First-principles data

## Be3SiB2 (#144), compare: mixture
BEEF-vdW results
energy of formation ΔEf at the BEEF-vdW level: -0.027 eV atom⁻¹
formation energy uncertainty from the BEEF-vdW ensemble: 0.079 eV atom⁻¹
ensemble uncertainty of the reaction energy for formation from the competing phases: 29 meV atom⁻¹
proportion of ensemble members predicting it to be more stable than the competing-phase mixture: 25 %

## Sc2MoN (#129), compare: mixture
BEEF-vdW results
energy of formation ΔEf at the BEEF-vdW level: -0.941 eV atom⁻¹
formation energy uncertainty from the BEEF-vdW ensemble: 0.160 eV atom⁻¹
ensemble uncertainty of the reaction energy for formation from the competing phases: 35 meV atom⁻¹
proportion of ensemble members predicting it to be more stable than the competing-phase mixture: 33 %

## YTi3N5 (Cmcm), compare: mixture
BEEF-vdW results
energy of formation ΔEf at the BEEF-vdW level: -1.462 eV atom⁻¹
formation energy uncertainty from the BEEF-vdW ensemble: 0.241 eV atom⁻¹
ensemble uncertainty of the reaction energy for formation from the competing phases: 14 meV atom⁻¹
proportion of ensemble members predicting it to be more stable than the competing-phase mixture: 1 %

## VNi6Al (#123), compare: mixture
BEEF-vdW results
energy of formation ΔEf at the BEEF-vdW level: -0.354 eV atom⁻¹
formation energy uncertainty from the BEEF-vdW ensemble: 0.030 eV atom⁻¹
ensemble uncertainty of the reaction energy for formation from the competing phases: 1 meV atom⁻¹
proportion of ensemble members predicting it to be more stable than the competing-phase mixture: 100 %

## ScNi4Si3 (#59), compare: mixture
BEEF-vdW results
energy of formation ΔEf at the BEEF-vdW level: -0.672 eV atom⁻¹
formation energy uncertainty from the BEEF-vdW ensemble: 0.119 eV atom⁻¹
ensemble uncertainty of the reaction energy for formation from the competing phases: 19 meV atom⁻¹
proportion of ensemble members predicting it to be more stable than the competing-phase mixture: 45 %

## FeBi (#194), compare: elements
BEEF-vdW results
energy of formation ΔEf at the BEEF-vdW level: 0.390 eV atom⁻¹
formation energy uncertainty from the BEEF-vdW ensemble: 0.144 eV atom⁻¹

## Sc2Zr3S5 (P-6m2), compare: mixture
BEEF-vdW results
energy of formation ΔEf at the BEEF-vdW level: -1.686 eV atom⁻¹
formation energy uncertainty from the BEEF-vdW ensemble: 0.159 eV atom⁻¹
ensemble uncertainty of the reaction energy for formation from the competing phases: 6 meV atom⁻¹
proportion of ensemble members predicting it to be more stable than the competing-phase mixture: 0.00 %

## PdB3 (P-1), compare: mixture
BEEF-vdW results
energy of formation ΔEf at the BEEF-vdW level: -0.037 eV atom⁻¹
formation energy uncertainty from the BEEF-vdW ensemble: 0.027 eV atom⁻¹
ensemble uncertainty of the reaction energy for formation from the competing phases: 9 meV atom⁻¹
proportion of ensemble members predicting it to be more stable than the competing-phase mixture: 0.00 %

## Fe2PdAg (#129), compare: mixture
BEEF-vdW results
energy of formation ΔEf at the BEEF-vdW level: -0.053 eV atom⁻¹
formation energy uncertainty from the BEEF-vdW ensemble: 0.034 eV atom⁻¹
ensemble uncertainty of the reaction energy for formation from the competing phases: 13 meV atom⁻¹
proportion of ensemble members predicting it to be more stable than the competing-phase mixture: 44 %

## TaRhZn (P4/nmm), compare: mixture
BEEF-vdW results
energy of formation ΔEf at the BEEF-vdW level: -0.429 eV atom⁻¹
formation energy uncertainty from the BEEF-vdW ensemble: 0.025 eV atom⁻¹
ensemble uncertainty of the reaction energy for formation from the competing phases: 27 meV atom⁻¹
proportion of ensemble members predicting it to be more stable than the competing-phase mixture: 79 %

## Hf2TiNbGa2 (P-4m2), compare: mixture
BEEF-vdW results
energy of formation ΔEf at the BEEF-vdW level: -0.359 eV atom⁻¹
formation energy uncertainty from the BEEF-vdW ensemble: 0.076 eV atom⁻¹
ensemble uncertainty of the reaction energy for formation from the competing phases: 23 meV atom⁻¹
proportion of ensemble members predicting it to be more stable than the competing-phase mixture: 5 %

## Nb3N2 (#167), compare: mixture
BEEF-vdW results
energy of formation ΔEf at the BEEF-vdW level: -0.920 eV atom⁻¹
formation energy uncertainty from the BEEF-vdW ensemble: 0.168 eV atom⁻¹
ensemble uncertainty of the reaction energy for formation from the competing phases: 18 meV atom⁻¹
proportion of ensemble members predicting it to be more stable than the competing-phase mixture: 7 %

## Ru2IrO5 (#15), compare: mixture
BEEF-vdW results
energy of formation ΔEf at the BEEF-vdW level: -0.725 eV atom⁻¹
formation energy uncertainty from the BEEF-vdW ensemble: 0.292 eV atom⁻¹
ensemble uncertainty of the reaction energy for formation from the competing phases: 33 meV atom⁻¹
proportion of ensemble members predicting it to be more stable than the competing-phase mixture: 0.00 %

## Sr7Sc6ZrO18 (#148), compare: mixture
BEEF-vdW results
energy of formation ΔEf at the BEEF-vdW level: -3.242 eV atom⁻¹
formation energy uncertainty from the BEEF-vdW ensemble: 0.328 eV atom⁻¹
ensemble uncertainty of the reaction energy for formation from the competing phases: 19 meV atom⁻¹
proportion of ensemble members predicting it to be more stable than the competing-phase mixture: 1 %

## CuMgAlTe3 (C2221), compare: mixture
BEEF-vdW results
energy of formation ΔEf at the BEEF-vdW level: -0.507 eV atom⁻¹
formation energy uncertainty from the BEEF-vdW ensemble: 0.113 eV atom⁻¹
ensemble uncertainty of the reaction energy for formation from the competing phases: 3 meV atom⁻¹
proportion of ensemble members predicting it to be more stable than the competing-phase mixture: 0.00 %

## NbRuWTe6 (#2), compare: mixture
BEEF-vdW results
energy of formation ΔEf at the BEEF-vdW level: -0.255 eV atom⁻¹
formation energy uncertainty from the BEEF-vdW ensemble: 0.109 eV atom⁻¹
ensemble uncertainty of the reaction energy for formation from the competing phases: 17 meV atom⁻¹
proportion of ensemble members predicting it to be more stable than the competing-phase mixture: 56 %

## Hf3B (#62), compare: mixture
BEEF-vdW results
energy of formation ΔEf at the BEEF-vdW level: -0.359 eV atom⁻¹
formation energy uncertainty from the BEEF-vdW ensemble: 0.046 eV atom⁻¹
ensemble uncertainty of the reaction energy for formation from the competing phases: 9 meV atom⁻¹
proportion of ensemble members predicting it to be more stable than the competing-phase mixture: 2 %

## YMgCu4 (#216), compare: mixture
BEEF-vdW results
energy of formation ΔEf at the BEEF-vdW level: -0.244 eV atom⁻¹
formation energy uncertainty from the BEEF-vdW ensemble: 0.043 eV atom⁻¹
ensemble uncertainty of the reaction energy for formation from the competing phases: 15 meV atom⁻¹
proportion of ensemble members predicting it to be more stable than the competing-phase mixture: 98 %

## ZnBeSe2 (I-42d), compare: mixture
BEEF-vdW results
energy of formation ΔEf at the BEEF-vdW level: -0.737 eV atom⁻¹
formation energy uncertainty from the BEEF-vdW ensemble: 0.112 eV atom⁻¹
ensemble uncertainty of the reaction energy for formation from the competing phases: 8 meV atom⁻¹
proportion of ensemble members predicting it to be more stable than the competing-phase mixture: 5 %

## TbInSb2 (#11), compare: mixture
BEEF-vdW results
energy of formation ΔEf at the BEEF-vdW level: -0.540 eV atom⁻¹
formation energy uncertainty from the BEEF-vdW ensemble: 0.147 eV atom⁻¹
ensemble uncertainty of the reaction energy for formation from the competing phases: 61 meV atom⁻¹
proportion of ensemble members predicting it to be more stable than the competing-phase mixture: 11 %

## Li3Te2 (#2), compare: mixture
BEEF-vdW results
energy of formation ΔEf at the BEEF-vdW level: -0.888 eV atom⁻¹
formation energy uncertainty from the BEEF-vdW ensemble: 0.095 eV atom⁻¹
ensemble uncertainty of the reaction energy for formation from the competing phases: 5 meV atom⁻¹
proportion of ensemble members predicting it to be more stable than the competing-phase mixture: 0.00 %

## ZnTa2N4 (#122), compare: mixture
BEEF-vdW results
energy of formation ΔEf at the BEEF-vdW level: -0.740 eV atom⁻¹
formation energy uncertainty from the BEEF-vdW ensemble: 0.199 eV atom⁻¹
ensemble uncertainty of the reaction energy for formation from the competing phases: 20 meV atom⁻¹
proportion of ensemble members predicting it to be more stable than the competing-phase mixture: 13 %

## Li3(B2H7)(BH4)2 (Cmmm), compare: mixture
BEEF-vdW results
energy of formation ΔEf at the BEEF-vdW level: -0.252 eV atom⁻¹
formation energy uncertainty from the BEEF-vdW ensemble: 0.102 eV atom⁻¹
ensemble uncertainty of the reaction energy for formation from the competing phases: 15 meV atom⁻¹
proportion of ensemble members predicting it to be more stable than the competing-phase mixture: 1 %

## Fe9Sn (#2), compare: elements
BEEF-vdW results
energy of formation ΔEf at the BEEF-vdW level: 0.016 eV atom⁻¹
formation energy uncertainty from the BEEF-vdW ensemble: 0.050 eV atom⁻¹